With HSE06 on r2SCAN geometries, we obtain for Si-site Mg at an a-type TED in SiC (P6_3mc, No. 186) (4H form, slip vector 1/3⟨11-20⟩ on (1-100), line sense along [0001], best core structure found by energy, defect repeat distance along the line 10.1 Å) (remark: not checked against measurements) a -1/-2 charge-state transition energy in the bulk crystal, away from the dislocation, referenced to the bulk valence band edge of 1.13 eV.
With HSE06 on r2SCAN geometries, we obtain for a missing gallium atom in the gallium-terminated core of the 90° Shockley partial in GaSb (F-43m, No. 216) (Burgers vector 1/6⟨112⟩, line along ⟨110⟩, glide plane (111), core structure: glide set, with the double-period reconstruction, one defect per 17.3 Å of line) (remark: not checked against measurements; includes the potential of a charged line, which depends on the cell; an electronic state is unsure) a (+1/-1) transition level above the bulk valence band maximum for the defect at the dislocation core of 0.46 eV.